First-principles data

ωB97M-V//ωB97X-D3(BJ) run on gaseous Si(nBu)Cl3, name: butyltrichlorosilane finished: energy of the optimised cation relative to the vertically ionised molecule = -0.83 eV